HSE run on Sr0.35Ba0.65WO4 in I4_1/a, randomly substituted solid solution finished: calculated band gap with SOC = 6.20 eV, calculated Eg bowing factor = 0.11 eV
HSE run on CaF2 in Fm-3m, Na on Ca's site next to Na on Ca's site finished: complex binding energy (positive if bound) for Fermi level at the host's own trapped hole's level = 0.14 eV, complex binding energy (positive if bound) for EF at midgap = -0.52 eV, complex binding energy (positive if bound) for EF at the CBM = -0.52 eV, complex binding energy (positive if bound) for neutral pair from neutral constituents = 0.44 eV
HSE run on BiCa2Ba2SbS(112) slab in I4mm, a half layer of S termination above Bi, from the bulk band edges finished: ionization potential (IP) = 4.23 eV
r2SCAN+rVV10 with HSE06 band edges run on InBiS3 in P2_1/m, Bi vacancy, under the most favorable growth conditions for the defect finished: midgap formation energy = 1.07 eV
HSE run on orthorhombic zinc silicon nitride in Pna2_1, C-on-N substitution, site 4a: 0.11 0.15 0.41 finished: zero-phonon transition energy for electron capture by the q = 0 defect = 3.15 eV, Franck–Condon shift for electron capture at charge 0 = 0.69 eV, avg. phonon energy (e⁻ capture at q = 0) = 77 meV, HR factor S, lower limit (e⁻ capture, charge state 0) = 9.0, classical barrier height Eb for radiationless electron capture at defect charge 0 = 2.17 eV, peak emission energy Eem for electron capture at charge 0 (if radiative) = 2.45 eV
HSE run on bixbyite In2O3 in Ia-3, C on O's site next to F on O's site (remark: the host may rearrange around C_O–F_O(+5); C_O–F_O(+5) may not be converged) finished: total magnetic moment in charge state +5 = 0 μB
r²SCAN run on Zr3Ge(001) slab in P4_2/n, Zr (out of ZrGe) termination above Ge (out of ZrGe), Zr, Zr, Zr, Zr, ZrGe, ZrGe and Zr finished: Δz of surface Zr (positive away from the slab center) = -0.28 Å
r²SCAN run on SrInAsO in P63mc, (11-20) surface, ending in SrInAsO over SrInAsO finished: Δz of surface Sr (positive away from the slab center) = -0.17 Å, Δz of surface In (positive away from the slab center) = -0.42 Å, Δz of surface As (positive away from the slab center) = 0.45 Å, Δz of surface O (positive away from the slab center) = -0.55 Å